Calculated properties

Crystal; Space group; Case; expt.; Theory; Remark; Result
hexagonal Sr3IrN3; P63/m, No. 176; C_N, 1 in every 12 substituted; -; PBEsol; -; density of states within about 0.4 eV of the Fermi level 0.591 states/eV per atom
LaPtPdIn; -; (10-10)-oriented film, thickness ~8 Å, Y replacing the outermost La atoms; -; HSE06; -; density of states within about 0.2 eV of the Fermi level 0.486 states/eV per atom
rhombohedral Sc2Se3; R-3m, No. 166; -; Sc2Se3 (Fddd): band gap = 2.13 eV; HSE06+D3; -; calculated band gap 2.11 eV
tetragonal Sr8Ag; I4/mmm, No. 139; -; -; r2SCAN; -; energy of formation 0.04 eV per atom
RhCu5Al6; Cmmm; (010) surface, 18.9 Å film; -; GAM; -; density of states within about 0.2 eV of the Fermi level 0.240 states/eV per atom
LaRu2B2; -; (010) film, about 9 Å thick, with Y for the outermost La; -; BEEF-vdW; -; density of states within about 0.2 eV of the Fermi level 0.577 states/eV per atom
tetragonal VFe2Pt3; P4/mmm, No. 123; -; -; PET-OMat-S (machine-learned potential); -; lowest optical phonon at the zone centre (negative if imaginary) 61.02 cm⁻¹
rhombohedral Pd3Te8; R-3, No. 148; Sn_Pd, 1 in every 9 substituted; -; HSE06; -; substitution energy 1.39 eV
antiferroelectric NaCN; -; (001) slab, 9.7 Å thick layer; -; PBEsol; -; ionization potential 7.02 eV
pyrochlore Pb2Ta2O7; Fd-3m; -; -; PBEsol; -; volume 13.9 Å³ per atom
monoclinic KZrSe2F; P21/m, No. 11; (010) slab, 7.7 Å thick layer; -; HSE06; -; surface energy 0.41 J/m²
Sc4RhPt2Zn; R-3m; (10-10) surface, 5.3 Å film; -; HSE12s; -; calculated band gap 0.00 eV
rhombohedral YInS2; R3m, No. 160; -; -; r2SCAN; -; volume 26.0 Å³ per atom
KBaHgSb; F-43m; (110) surface, 11.6 Å film; -; N12-SX; -; calculated smallest direct gap 1.367 eV
tetragonal ordered W0.125Mo0.875; P4/mmm, No. 123; Vac_Mo^{×} (site 1 of 4), 32-atom host supercell; -; HSE06; doubtful; density of states within about 0.4 eV of the Fermi level 0.456 states/eV per atom
monoclinic Ba4Ir2CuAu; Pm, No. 6; -; -; PBEsol; -; "density of states within about 0.4 eV of the Fermi level 0.692 states/eV per atom; energy of mixing from Ba2IrCu and Ba2IrAu in the R3m structure 0.376 meV/atom"